[PBEsol on HSE06 geometries] wurtzite GaN in P63mc, interstitial Co, charge +2, spin 3/2, about C3v symmetry, nucleus: N with 4 Ga at 1.98 to 2.00 Å, 2.41 Å from the atom with the most spin, mean of 3 alike: isotropic ¹⁴N hyperfine coupling a = 5.37 MHz, axial ¹⁴N hyperfine coupling b (A∥ = a + 2b) = 1.36 MHz, quadrupole coupling eQVzz/h of ¹⁴N = -0.65 MHz, net spin on the atom (in its Voronoi cell) = 0.065 electrons
[DD-PBE0 on HSE06 geometries] β-silicon nitride in P6_3/m, hexagonal, C_{N}-C_{Si}, charge +2, spin 1/2, on the N site with 3 Si at a mean 1.73 Å, about Cs symmetry, nucleus: N with 1 C at 1.36 Å and 2 Si at 1.80 to 1.86 Å, 2.4 Å from the atom with the most spin, mean of 2 alike: isotropic ¹⁴N hyperfine coupling a = 11.3 MHz, axial ¹⁴N hyperfine coupling b (A∥ = a + 2b) = 1.25 MHz, quadrupole coupling eQVzz/h of ¹⁴N = 2.46 MHz, net spin on the atom (in its Voronoi cell) = 0.023 electrons